Computed values

Compound & Symmetry & Case & Theory & Remark & Indium-115 isotropic HFC constant [MHz] & Axial component of the ¹¹⁵In hyperfine tensor, (A∥ − a_iso)/2 [MHz] \\
\hline
bixbyite In2O3 & Ia-3 & Mo on In's site next to interstitial F, charge +1, spin 1/2, on the In site with 6 O at a mean 2.19 Å, about C1 symmetry, nucleus: In with 6 O at 2.16 to 2.25 Å, 3.42 Å from the atom with the most spin & hybrid DFT (HSE06) & the isotropic part lacks core polarization & 143 & 2.24 \\